First-principles data

1. trigonal HMo3N3 in P-3m1, pH: 0: RPBE RPBE adsorption potential U_ads(H*) 1.48 V, electrosorption valence γ of adsorbed H at the RPBE level 0.70